DFT results

Task: estimate the rev-vdW-DF2 result for the band of the bend of OH bonded to Si (mixed with the Si-O stretch of OH bonded to Si; motion of the slab's own bonds; the higher in wavenumber of 2 such; one mode per cell) at the reacting site before the step O-MoOCl3* + H2O → O-MoOCl2(OH)* + HCl (earlier: MoOCl4 binds at O-H and loses Cl as HCl) on hydroxylated α-cristobalite SiO<sub>2</sub>(101) (single silanols, 4.9 OH/nm²) (simulation cell of 1.6 nm²) (remark: such values missed their lab check in r2SCAN+rVV10).
Answer: harmonic wavenumber 933 cm-1